Q: What does RPBE give for a 5-atom W cluster on TiN(111), with a full layer of O in the places of the next N, and H on one O in three (unreacted with the surface) (remark: the same calculation in r2SCAN+rVV10 missed its lab check; rests on an intact structure that is metastable against reacting with the surface; an idealized termination; the flat form isn't level)?
A: The energy of the heaped or upright form less the flat-lying form is -1.91 eV.

Q: What does r²SCAN give for a Ti substitutional on Si in ordered Ge₀.₂₅Si₀.₇₅ in P4̄m2 (an ordered alloy, on the 2g site with 2 Si + 2 Ge neighbours at a mean 2.38 Å)?
A: The distance from the Ti atom to its nearest neighbour, Ge (charge 0) is 2.50 Å and the displacement of the Ti atom from the lattice site (charge 0) is 0.07 Å.

Task: estimate the HSE06 (partly with r²SCAN force constants) + T-matrix and Boltzmann transport result for Cu at an interstitial site in monoclinic Ga₂O₃ (charge +1, no free-carrier scattering, 1e20 defects/cm³, averaged over directions) (remark: the same calculation in r2SCAN missed its lab check on dopants that give free carriers; the defect's scattering is probably a little low).
Answer: lattice thermal conductivity at 300 K (free paths limited by boundaries to 20 nm) 4.99 W/(m K), lattice thermal conductivity at 300 K (free paths limited by boundaries to 100 nm) 7.65 W/(m K) and lattice thermal conductivity at 300 K (free paths limited by boundaries to 1000 nm) 11.3 W/(m K)

Task: estimate the r²SCAN-D4//ωB97X-D3(BJ) result for the gas-phase dissociative ionization e⁻ + c-C4F7 → C4F6⁺ (SMILES FC1(F)[C]C(F)(F)C1(F)F) (rearranged) + F + 2 e⁻ (parent molecule: heptafluorocyclobutyl radical) (remark: not checked against measurements).
Answer: thermochemical threshold energy at 0 K 11.86 eV

Q: What does PBE0-D3(BJ)//ωB97X-D3(BJ) give for the gas-phase dissociation SeHCl → SeCl + H (remark: not checked against measurements)?
A: The bond dissociation energy at 0 K is 2.91 eV.

Q: What does HSE06 on r²SCAN geometries give for a Zn atom (bonded to 4 O; 3.70 Å from the defect) at an O vacancy (charge +2; the missing O was bonded to 1 Ga and 2 Zn; nearest metals Zn at 1.9 Å, Ga at 2.4 Å, Zn at 2.5 Å, Ga at 2.8 Å and Zn at 3.6 Å) in In-Ga-Zn oxide (amorphous, 1:3:6 metal atomic ratio) (remark: such values missed their lab check; a learned potential made the glass)?
A: The quadrupole coupling C_Q of ⁶⁷Zn is 33.0 MHz.

Q: What does r²SCAN on HSE06 geometries give for a P–H defect pair (P_{Si}–Hᵢ) in α-quartz SiO₂ in P3₂21 (charge +1, spin 1/2, about C1 symmetry, nucleus: O with 1 P at 1.55 Å and 1 Si at 1.68 Å, 1.55 Å from the atom with the most spin) (remark: this charge is never the stable one; in a test radical the isotropic part was over 25% off the all-electron value)?
A: The isotropic ¹⁷O hyperfine coupling a is -28.9 MHz and the axial ¹⁷O hyperfine coupling b (A∥ = a + 2b) is -20.2 MHz.

Task: estimate the PBEsol result for the Mo adatom on Si-terminated A15 Mo3Si(111) (ideal cut, lowest-energy termination) (remark: the same calculation in r2SCAN missed its lab check on pure metals' adatoms; its lowest form is Mo on Si's site plus Si adatom; a lower path may exist; this ideal face wouldn't be stable in equilibrium).
Answer: migration barrier 1.92 eV, activation energy of diffusion, formation plus migration (stoichiometric crystal at 300 °C) 2.45 eV and migration barrier counted from the lowest metastable state on its path 1.77 eV

Task: estimate the HISS result for interstitial H atom in the vicinity of the a-SiO₂/a-InGaZnO₄ interface (1.9 Å into the amorphous InGaZnO4 from interface 2, bonded to 1 O at charge +1, bonded to 1 O at charge -1, Fermi level at the VBM of amorphous InGaZnO4, against H2 molecules) (remark: one site in one model; not checked against measurements).
Answer: formation energy (charge +1) -3.58 eV

Task: estimate the HISS result for H interstitial defect in a low-density amorphous InGaZnO₄ network (4.75 g cm⁻³) (mean over sites) (remark: a learned potential made the glass; not checked against measurements; in r2SCAN it would probably ionise first at some sites; a larger cell would probably lower r2SCAN's barrier at some sites).
Answer: lowest single-hop barrier (charge -1, from H on metal to a hydroxyl) 1.44 eV

Task: estimate the r²SCAN+rVV10 result for the band of the antisymmetric C-H stretch of CH3 bonded to C (2 modes per cell) at the reacting site after the step O-H* + ZnEt2 → O-ZnEt* + C2H6 on hydroxylated m-HfO₂(1̄11) with 2.3 terminal and 2.3 bridging OH groups per nm² (1.3 nm² cell) (remark: the product may have lower forms).
Answer: mean length of the stretching bonds 1.097 Å and Cartesian force constant between the bond's two atoms (along the bond) 28.6 eV/Å²

Task: estimate the dielectric-dependent range-separated hybrid r²SCAN result for substitutional Al on the Ga site in freestanding GaTe monolayer.
Answer: most stable charge with Fermi level in mid gap 0.00 e and only stable charge 0.00 e

Task: estimate the BEEF-vdW on rescaled rev-vdW-DF2 geometries result for substitutional Sb at the Al site 2.2 Å below the Al/Rh-terminated RhAl(110) surface (remark: the same calculation in rev-vdW-DF2 missed its lab check on pure metals).
Answer: substitution energy (Sb taken from gaseous SbH3 minus 3/2 H2, Al returned to solid Al) 0.93 eV and segregation energy (from the like site 4.3 Å deep, negative if this site is favored) -0.49 eV

Q: What does ωB97X-D3(BJ) give for the transition state for the gas-phase ligand-exchange reaction BBr₃ + AlCl₃ → BBr₂Cl + AlBrCl₂ (singlet path, step 1 of 2)?
A: The magnitude of the imaginary frequency is 162 cm-1 and the total Hirshfeld charge on the first reactant's atoms is 0.16 e.

Task: estimate the BEEF-vdW on rev-vdW-DF2 geometries result for an ordered monolayer of the thiol C4H10S (R-SH → RS* + ½ H2, R = butyl) on adsorbate-free Ru(0001) surface (3.97 molecules per nm², 1 per cell) (remark: this kind of calculation missed its lab check; such changes were mostly too negative).
Answer: change in work function on coating -1.35 eV

Task: estimate the transition-state theory on HSE06-D3(BJ)//r²SCAN+rVV10 result for the reaction O-H* + Mo(NtBu)2(NMe2)2 → O-Mo(NtBu)(NHtBu)(NMe2)2* (Mo(NtBu)2(NMe2)2 = bis(tert-butylimido)bis(dimethylamido)molybdenum) on amorphous MoO3 with 4.1 OH per nm² (a model of molybdenum's native oxide) (1.46 nm² cell, gas at 10 Pa) (remark: r2SCAN+rVV10 missed its lab check on sticking probabilities; a lower path may exist; an electron probably moves on adsorption; one patch of a glass that a learned potential made; the adsorbed molecule is an ion; the product can fall back, so it assumes a further step that takes 1 s; with estimated vibrations).
Answer: log10 of the net rate per site in s⁻¹, ignoring competing reactions (150 °C) -1.3, log10 of the net rate per site in s⁻¹, ignoring competing reactions (250 °C) -2.1, log10 of the net rate per site in s⁻¹, ignoring competing reactions (350 °C) -4.6 and log10 of the net rate per site in s⁻¹, ignoring competing reactions (450 °C) -6.7